Calculated properties

When an O atom (bonded to 1 In, 1 Ga and 1 Zn; to 1 In, 1 Ga and 2 Zn without the defect; 2.69 Å from the defect) at an O vacancy (charge +2; the missing O was bonded to 1 In, 1 Ga and 1 Zn; nearest metals Zn at 2.3 Å, Zn at 2.8 Å, Ga at 3.0 Å, Ga at 3.0 Å and In at 3.2 Å) in amorphous InGaZnO4 generated with a cooling rate of 3 K/ps is calculated with r2SCAN (remark: not checked against measurements; a learned potential made the glass; without the cell's charged background, about 0.2 eV higher per unit of positive charge; with the core hole its sign may differ), the initial-state oxygen 1s core-electron binding energy minus its mean value in the film without defects is 0.86 eV and the initial-state chemical shift of the O 1s XPS binding energy from the same atom's defect-free value is 0.56 eV.